| compound | symmetry | theory | remark | net magnetization [Bohr magnetons per atom] |
|---|---|---|---|---|
| La2Au3Sn | Pmm2 | r2SCAN | - | 0.00 |
| SiSe3 | C2/m | r2SCAN+rVV10 | - | 0.00 |
| Al3MnN4 | No. 115 | r2SCAN | - | 0.00 |
| CuSi2 | No. 119 | r2SCAN | - | 0.00 |
| CuLaSiTe4 | No. 35 | r2SCAN+rVV10 | - | 0.00 |
| MgFeGa | P4/nmm | r2SCAN | - | 0.00 |
| MnOCl | No. 11 | r2SCAN+rVV10 | - | 0.00 |
| ScSi3N5 | No. 87 | r2SCAN | - | 0.00 |
| Ba4CaGe | Cm | r2SCAN | the magnetic order is undecided | 0.08 |
| Pd4Fe12N3 | No. 123 | r2SCAN | - | 1.87 |
| ZnCr2ZrSe6 | P2/m | r2SCAN+rVV10 | the magnetic order is undecided | 0.60 |
| SrMn2P2 | I4/mmm | r2SCAN+rVV10 | - | 0.00 |